Computed values

B1 calcium telluride by optB86b-vdW -> isotropic shear modulus 25.9 GPa, Young's modulus of a randomly oriented polycrystal 63.9 GPa, isotropic transverse contraction ratio 0.233, C11 93.7 GPa, C12 12.9 GPa, C13 12.9 GPa
filled skutterudite CaFe4Sb12 by B3LYP -> mean atomic volume 24.8 Å³ per atom